Calculated properties

Ru$_4$Co$_4$Si$_3$Ge (Pm, #6) was studied in PBEsol, where its ΔH$_f$ equals -0.36 eV per atom.

a (100)-oriented In$_2$AlSb$_3$ surface (Pmmn, #59) (10.0 Å thin film) was studied in r²SCAN (remark: doubtful: it includes the strain energy of another functional's geometry), where its surface energy equals 0.33 J/m2.

A neutral hydrogen interstitial (H$_{\mathrm{i}}$) in RuNiAl$_{12}$ (Amm2, #38) (cell size N$_{atoms}$ = 28) was studied in HSE06, where its DOS within ~0.4 eV of E$_F$ equals 0.334 states/eV per atom.

Within rev-vdW-DF2, a neutral vacant nitrogen site (Va$_{\mathrm{N}}$) (site 4 of 5) in In$_4$Ga$_2$N$_5$As (P1, #1) (24-atom supercell, referenced to the pure elements) (remark: doubtful: it includes the strain energy of another functional's geometry) is found to have an E$_f$ of 0.59 eV.

A chlorine substitutional on fluorine (Cl$_{\mathrm{F}}$) (6-fold site) in Ce$_2$SeF$_4$ (R$\bar{3}$m, #166) (25% Cl-doped) was studied in HSE06, where its theoretical max. energy gap near E$_F$ equals 2.098 eV, its theoretical E$_{LUMO}$ − E$_{HOMO}$ equals 0.168 eV, its total spin magnetic moment of the cell equals 2 μB and its largest local spin magnetic moment μ$_{spin}$ equals 0.945 μB.

Within PET-OMAD-S (machine-learned potential), HfTiTe$_4$ (Imma, #74) (remark: without LO-TO splitting) is found to have a top zone-centre optical mode of 237 cm-1.

The (11-20) surface of PdNiF6 (R-3) (7.4 Å film) was studied in HISS, where its theoretical band gap E$_g$ equals 4.01 eV.

A (001) film of CmAs (about 12 Å thick, with Er for the outermost Cm) was studied in HSE06, where its DOS within ~0.2 eV of E$_F$ equals 0.028 states/eV per atom, its spin polarisation near the Fermi level equals 89.64 % and its largest local spin magnetic moment μ$_{spin}$ equals 6.827 μB.

Within PBEsol+DMFT, SrMn$_2$F$_6$ (C2/m, #12) (remark: not the ground state) is found to have a largest screened d-shell local moment in the paramagnetic phase of 4.920 μB and a largest instantaneous d-shell magnetic moment of 4.928 μB.

Au substituting for W in hP12-WB2 (P63/mmc) (25% Au) was studied in r2SCAN+SOC, where its DOS within ~0.4 eV of E$_F$ equals 0.255 states/eV per atom.

Within HSE06, CsNa2TaSeS3 (Cm) is found to have a ΔH$_f$ of -1.27 eV per atom.

a (110)-oriented Ti$_6$C$_3$O$_2$ surface (C2/m, #12) (8.7 Å thin film) was studied in PBEsol, where its DOS within ~0.2 eV of E$_F$ equals 0.585 states/eV per atom.